First-principles data

evGW@r2SCAN run on KSnFI2 (P21/m) finished: computed energy band gap = 4.51 eV
GW (G0W0 from HSE06) run on magnesium metavanadate (C2/m), -3.6% uniaxial strain along [100], other dimensions held (remark: doubtful: a label or description may not fit the structure that was computed) finished: computed energy band gap = 5.37 eV
GW (G0W0 from HSE06) run on NaInGeO4 (I-4) finished: computed energy band gap = 5.39 eV
rMS-RPBEl run on Hf4PbSiAs6 (I-42m) finished: computed energy band gap = 0.00 eV
rVV10 run on SnPtS3Se (Cm), +1% uniaxial strain along [001] finished: computed energy band gap = 0.36 eV
HISS run on B2 MnPd (Pm-3m), -1% biaxial strain in the (110) plane (remark: not the ground state) finished: computed energy band gap = 0.00 eV [measured: unstrained MnPd (P4/mmm): band gap 0 eV (metallic, no gap)]
DFT-PBEsol run on germanium diphosphide (Pa-3), at 16 GPa finished: computed energy band gap = 0.00 eV
vdW-DF3-opt2 run on Ti6TaMoGe4 (C2/m) finished: computed energy band gap = 0.00 eV
rSCAN run on NaBiSe2 (R3m) finished: computed energy band gap = 1.19 eV
r2SCAN+rVV10 run on LaHgBiO (P4/nmm) finished: computed energy band gap = 0.00 eV
optB88-vdW run on Ba3Fe2S6 (I4/mmm) (remark: not the ground state) finished: computed energy band gap = 0.00 eV
hybrid DFT (HSE06) run on CaBe2PAs (I4mm) finished: computed energy band gap = 1.29 eV
DFT-PBEsol run on ordered ZnSe0.5Te0.5 (P4/mmm) finished: computed energy band gap = 0.00 eV [measured: ZnSe0.5Te0.5 (alloy, F-43m): band gap 2.3 eV]
DFT (r2SCAN) run on In2Al2P3As (Cmm2) finished: computed energy band gap = 1.62 eV
DFT-PBEsol run on high-temperature tetragonal niobium oxide phosphate, +1.6% biaxial strain in the (100) plane finished: computed energy band gap = 3.26 eV
DFT (r2SCAN) run on Nb3W2Mo (Amm2) finished: computed energy band gap = 0.00 eV